DFT results

When a surface Zr atom (bonded to 5 O, and to 2 F of the adsorbate; 0.7 Å below the adsorbate-free surface's top heavy atom; one of 2 alike) beside reacted F2 (split into 2 × F (on Zr)) on bare monoclinic ZrO2(-111) (coverage 0.75 per nm²) is calculated with HSE06 ΔSCF on r2SCAN+rVV10 geometries (remark: its lab check passed, but had no case like this; other products may be lower; less sure for a transition metal in a compound), the XPS chemical shift of Zr 3d5/2 from the substrate component is 0.59 eV.
When a Zr atom (in C16H42N4Zr; bonded to 4 N, and to O of the surface) of reacted Zr(NEt2)4 (turned into C16H42N4Zr (with H2 from the slab, on O)) on α-cristobalite SiO2(101) with 4.9 Q³ silanols/nm² (adsorption density 0.61 nm⁻²) is calculated with HSE06 ΔSCF on r2SCAN+rVV10 geometries (remark: not checked against measurements; other products may be lower; less sure for a transition metal in a compound), the core-level Zr 3d5/2 binding-energy shift (relative to Zr bonded to 4 N in gaseous Zr(NEt2)4) is 1.91 eV.